Within DFT (PBEsol), a (001)-oriented triclinic Cd2CuP2O8 surface in P-1 (19.5 Å film) is found to have a largest local magnetic moment (spin contribution) of 0.625 μB.